(100)-oriented CrPd4Au4 surface (No. 139), 8.4-Å-thick slab by BEEF-vdW (remark: not the ground state) → magnetic moment 0.4 Bohr magnetons per atom
(110)-oriented FePt2Au surface (No. 123), 5.9-Å-thick slab by LDA → magnetic moment 0.9 Bohr magnetons per atom